{"compound": "Cs2VAs2", "space_group": "No. 72", "method": "r2SCAN+rVV10", "remark": "the magnetic order is undecided", "net magnetic moment [μB per atom]": 0.00}
{"compound": "Bi2GeTe4", "space_group": "No. 166", "method": "vdW-DF-cx", "net magnetic moment [μB per atom]": 0.00}
{"compound": "Ca3Nb6O11", "space_group": "No. 164", "method": "r2SCAN+rVV10", "net magnetic moment [μB per atom]": 0.00}
{"compound": "LiBa2AlGe2", "space_group": "No. 72", "method": "r2SCAN+rVV10", "net magnetic moment [μB per atom]": 0.00}
{"compound": "Al2Ir2O7", "space_group": "No. 119", "method": "r2SCAN meta-GGA", "remark": "the magnetic order is undecided", "net magnetic moment [μB per atom]": 0.18}
{"compound": "Tb2Al3Ge4", "space_group": "No. 64", "method": "DFT (PBEsol)", "remark": "4f moments left out", "net magnetic moment [μB per atom]": 0.00}
{"compound": "Sr2Ca2Bi2O", "space_group": "No. 139", "method": "HSE06 hybrid DFT", "net magnetic moment [μB per atom]": 0.00}
{"compound": "Cu2CdSnSe3S", "space_group": "No. 8", "method": "r2SCAN+rVV10", "net magnetic moment [μB per atom]": 0.00}
{"compound": "Sb3Se4", "space_group": "No. 12", "method": "r2SCAN+rVV10", "net magnetic moment [μB per atom]": 0.00}
{"compound": "Ag6ZnIn2", "space_group": "Cmcm", "method": "r2SCAN meta-GGA", "net magnetic moment [μB per atom]": 0.00}
{"compound": "Na3MoO4", "space_group": "No. 31", "method": "r2SCAN+U", "remark": "the magnetic order is undecided", "net magnetic moment [μB per atom]": 0.12}
{"compound": "Y3VO6", "space_group": "No. 36", "method": "r2SCAN meta-GGA", "remark": "the magnetic order is undecided", "net magnetic moment [μB per atom]": 0.20}
{"compound": "HoTi6Sn4", "space_group": "R-3m", "method": "r2SCAN+rVV10", "remark": "4f moments left out", "net magnetic moment [μB per atom]": 0.58}
{"compound": "cubic perovskite strontium nickelate", "method": "r2SCAN meta-GGA", "net magnetic moment [μB per atom]": 0.24}
{"compound": "Na8Cd", "space_group": "No. 139", "method": "r2SCAN+rVV10", "net magnetic moment [μB per atom]": 0.00}
{"compound": "RbPrO2", "space_group": "No. 166", "method": "r2SCANh", "remark": "4f moments left out", "net magnetic moment [μB per atom]": 0.00}